Computed values

crystal	space group	system	functional	result
(100)-oriented C2H20CuLi2N6O22P6 surface	P-1, no. 2	terminated by H2O over O	r²SCAN+rVV10	local moment on the copper atoms nearest the surface 0.75 μ_B
niobium manganese phosphide NbMnP	Pnma, no. 62	(001) surface, terminated by Mn over P	r²SCAN	local moment on the manganese atoms nearest the surface 3.96 μ_B
uranium molybdenum carbide UMoC2	Pnma, no. 62	(001) surface, terminated by C over U	r²SCAN	local moment on the uranium atoms nearest the surface 1.17 μ_B
(001)-oriented ClCuH3O3Zn surface	P2_1/m, no. 11	terminated by Cl over 3 H	r²SCAN+rVV10	local moment on the copper atoms nearest the surface 0.70 μ_B